| Compound | Space group | Theory | Lowest optical phonon at the zone centre (negative if imaginary) [cm⁻¹] |
|---|---|---|---|
| Ba3CaP2O | P4/mmm | PET-OMat-S (machine-learned potential) | -121.6 |
| platinum diarsenide | Pa-3 | WC | 101.7 |
| MgZn2S3 (magnesium zinc sulfide) | P3m1 | DFT-LDA | 58.27 |
| Mo-Ni compound Mo3Ni | Pm-3m | DFT (PBE) | 178.8 |